Calculated properties

[r²SCAN+rVV10] KLiGa2Br8 in R-3: ΔHf = -1.27 eV per atom